BeTa2Se2 (space group #164) | optB86b-vdW | energy of formation: -0.47 eV/atom
Ca2WO5 (space group #14) | r²SCAN (remark: without LO-TO splitting) | top optical phonon: 875 cm-1